Relaxed structures from a DFT study of a free-standing 1.25 nm diameter [0001] nanowire of Pt2Al3 (P-3m1); 40 atoms per repeat

They can include metastable forms, forms that only their symmetry keeps from distorting, and reference structures, such as a clean host or a free molecule. Many lattices were held, and may come from another functional.

A wire (24 Al and 16 Pt atoms), relaxed in PBEsol:
40
Lattice="5.1893 0 0 0 23.1 0 0 -11.55 20.0052" pbc="T F F"
Al 0.291 4.74 4.645
Al 3.346 2.605 5.847
Pt 0.853 2.68 5.843
Pt 0.841 6.815 5.827
Al 3.352 6.873 5.802
Al 1.789 0.617 7.024
Pt 4.27 4.741 7.004
Al 1.816 4.751 6.988
Al 1.837 8.864 6.952
Pt 4.349 8.871 7.014
Pt 4.305 0.68 7.061
Al 5.187 2.673 8.211
Al 0 6.827 8.181
Al 4.899 10.932 8.22
Al 3.346 0.591 9.335
Pt 0.853 0.625 9.402
Pt 0.868 4.744 9.407
Al 3.342 4.723 9.395
Pt 0.919 8.889 9.398
Al 3.373 8.898 9.382
Al 1.816 2.652 10.623
Pt 4.27 2.661 10.607
Al 1.848 6.827 10.61
Pt 4.322 6.806 10.598
Pt 4.337 10.925 10.603
Al 1.843 10.959 10.67
Al 0.291 0.618 11.785
Al 0 4.723 11.825
Al 0.003 8.877 11.794
Pt 0.884 10.87 12.944
Pt 0.841 2.679 12.991
Pt 0.919 6.809 13.001
Al 3.373 6.799 13.018
Al 3.4 10.933 12.981
Al 3.352 2.686 13.054
Al 1.837 4.677 14.203
Pt 4.349 4.735 14.178
Al 1.843 8.945 14.158
Pt 4.337 8.87 14.162
Al 4.899 6.81 15.36

A wire (24 Al and 16 Pt atoms), relaxed in r2SCAN:
40
Lattice="5.1893 0 0 0 23.1 0 0 -11.55 20.0052" pbc="T F F"
Al 0.293 4.736 4.652
Al 3.348 2.602 5.848
Pt 0.861 2.68 5.84
Pt 0.846 6.816 5.818
Al 3.353 6.874 5.807
Al 1.793 0.618 7.025
Pt 4.261 4.74 7.002
Al 1.813 4.752 6.983
Al 1.836 8.859 6.953
Pt 4.343 8.878 7.009
Pt 4.298 0.675 7.058
Al 0 2.667 8.208
Al 0 6.828 8.178
Al 4.896 10.928 8.227
Al 3.348 0.591 9.332
Pt 0.861 0.622 9.404
Pt 0.879 4.743 9.407
Al 3.344 4.724 9.396
Pt 0.928 8.891 9.399
Al 3.376 8.902 9.378
Al 1.813 2.648 10.627
Pt 4.261 2.659 10.606
Al 1.845 6.826 10.609
Pt 4.311 6.807 10.598
Pt 4.328 10.928 10.601
Al 1.841 10.959 10.673
Al 0.293 0.622 11.778
Al 0 4.722 11.827
Al 0 8.883 11.797
Pt 0.891 10.875 12.947
Pt 0.846 2.672 12.997
Pt 0.928 6.81 13.003
Al 3.376 6.798 13.023
Al 3.396 10.932 12.98
Al 3.353 2.691 13.053
Al 1.836 4.676 14.199
Pt 4.343 4.734 14.187
Al 1.841 8.948 14.157
Pt 4.328 8.87 14.166
Al 4.896 6.814 15.353
